DFT results

[r2SCAN] Ba3Cr2O8 (space group R-3m) (remark: the magnetic order is undecided): magnetization M = 0.15 μB/atom
[r2SCAN] Yb₃AgIn₂ intermetallic (space group P3̄m1, No. 164): atomic volume = 25.9 Å³/atom